Computed values

crystal  symmetry  functional  mean atomic volume [Å³/atom]
BaTl2Te4  Cccm  TM  37